Computed values

* dissociative (e, 2e) ionisation of an isolated Pd(allyl) molecule into allyl⁺ and atomic palladium: B2GP-PLYP-D3(BJ)//ωB97X-D3(BJ) (remark: not checked against measurements) reaction threshold energy from thermochemistry at 0 K 9.75 eV